Hg7SeSTe5 in #8, +1.5% biaxial strain in the (001) plane, other dimensions held | PET-OMAD-S (machine-learned potential) | E(ε) − E(0) 4.275 meV/atom | half-trace of the in-plane stress tensor (compression negative) 1.359 GPa